cubic Al (space group Fm-3m), surface step with line direction [011] on the (100) plane, no reconstruction, monolayer-high, from the (11 -1 1) vicinal surface with 15.6 Å wide terraces by DFT-PBEsol (remark: the same calculation in r2SCAN+rVV10 missed its lab check; not converged with the slab's thickness or the k-mesh) -> energy to form one repeat length of step edge 133 meV, ledge energy per unit length 46.9 meV/Å